Simulation summary

We ran HISS on a (0 1 0) slab of ScBi2AlO6 (P21/c, #14) (8.4 Å thick layer) and found that its CBM depth below vacuum is 2.82 eV.

Experiment gives BeO (P63mc) an electron affinity of 1.5 eV. When a (1 1 0) slab of BeO (F-43m, #216) (5.4 Å thick layer) is calculated with HSE06, the CBM depth below vacuum is 1.15 eV.

When an ultrathin sheet of As2Te3 is calculated with LDA, the CBM depth below vacuum is 4.53 eV.

When the (010) surface of BeCdSe2 (Pmc21) (13.9 Å film) is calculated with r2SCAN+D3(BJ), the CBM depth below vacuum is 3.43 eV.